With PET-OMat-S (machine-learned potential), we obtain for tetragonal Cu2NiGeS4 [I-4, No. 82] a lowest zone-centre optic mode frequency (negative when imaginary) of 80.98 cm⁻¹.
Calculations on SnGe4Si [Imm2] (at 4.5 GPa) with hybrid DFT (HSE06) (remark: without LO-TO splitting) yield a top zone-centre optical mode of 404 cm⁻¹.
With SCAN, we obtain for hexagonal LaAl3C3 [P6_3/mmc, No. 194] (remark: doubtful: it includes the strain energy of another functional's geometry) a formation energy from the elements of -0.29 eV atom⁻¹.
With DFT-PBEsol, we obtain for monoclinic TaW2Ru [C2/m, No. 12] a lowest zone-centre optic mode frequency (negative when imaginary) of 65.66 cm⁻¹, an e-ph coupling constant of 0.585 and a conduction-electron mean free path at 300 K of 5.617 nm.